Calculated properties

Calculations on the (20-1) surface of GeNbTe6 (C2/m) with r2SCAN+D4 yield an E_surf of 0.2 J m-2.
With r²SCAN, we obtain for a (1 1 0) slab of orthorhombic Ni2Co2GdB (Cmm2) an E_surf of 2.1 J m-2.
With r2SCAN+rVV10, we obtain for the (10-14) surface of MgSn(BO3)2 (R-3) an E_surf of 1.2 J m-2.
With r²SCAN, we obtain for a (0 0 1) slab of triclinic Al7In24BiN32 (P1) an E_surf of 1.4 J m-2.
With r2SCAN+rVV10, we obtain for a (1 0 0) slab of tetragonal Ir2LaAs2 (P4/nmm) an E_surf of 1.2 J m-2.
Calculations on a (10-12) slab of Mn5Si3-type Zr5Si3 (P63/mcm) with GGA-PBEsol yield an E_surf of 2.0 J m-2.
Calculations on the (113) surface of SrMg7Cd24Te32 (Fmm2) with r²SCAN yield an E_surf of 0.4 J m-2.
Calculations on a (1 1 -1) slab of monoclinic InPt (C2/m) with r²SCAN yield an E_surf of 1.1 J m-2.
With r²SCAN, we obtain for the (116) surface of Li3CuAg4 (I4/mmm) an E_surf of 0.8 J m-2.
Calculations on a (1 1 0) slab of orthorhombic MnNa2Se2 (Ibam) with r²SCAN yield an E_surf of 0.4 J m-2.
With r2SCAN+rVV10, we obtain for a (1 1 0) slab of monoclinic Sn3SrSe4 (Pm) an E_surf of 0.5 J m-2.
With r2SCAN+rVV10, we obtain for a (1 0 2) slab of tetragonal SnGa4Sb2Se (I-42m) an E_surf of 0.7 J m-2.
With r²SCAN, we obtain for the (211) surface of InNbO3 (Fd-3m) an E_surf of 0.7 J m-2.
Calculations on a (11-24) slab of hexagonal BeHfB (P63/mmc) with r²SCAN yield an E_surf of 3.0 J m-2.
With GGA-PBEsol, we obtain for a (0 1 -2) slab of triclinic Ni7CoSi8 (P-1) (spin-paired calculation) an E_surf of 2.1 J m-2.
Calculations on a (1 3 -3) slab of monoclinic In5As3Se3 (Cm) with r2SCAN+rVV10 yield an E_surf of 0.7 J m-2.
With r²SCAN, we obtain for a (1 1 0) slab of marcasite FeS2 (spin-paired calculation) (remark: may be polar) an E_surf of 1.5 J m-2.
With r²SCAN, we obtain for a (1 0 3) slab of tetragonal BiPd2Lu5 (I4/mcm) an E_surf of 1.1 J m-2.
Calculations on a (1 3 0) slab of orthorhombic SrRb2Br4 (Pbam) with r2SCAN+rVV10 yield an E_surf of 0.3 J m-2.
Calculations on a (11-20) slab of rhombohedral Al4CdP4Se (R3m) with r2SCAN+rVV10 yield an E_surf of 0.9 J m-2.
Calculations on a (1 1 7) slab of orthorhombic NiFe4 (Fmmm) with r²SCAN yield an E_surf of 2.5 J m-2.
Calculations on a (10-10) slab of trigonal CuTi4O2 (P-3m1) with r²SCAN yield an E_surf of 2.0 J m-2.
With r²SCAN, we obtain for a (0 0 1) slab of orthorhombic CuYBaTe3 (Cmcm) an E_surf of 0.5 J m-2.
With r²SCAN, we obtain for a (1 1 0) slab of tetragonal CoMn (P4/mmm) an E_surf of 2.4 J m-2.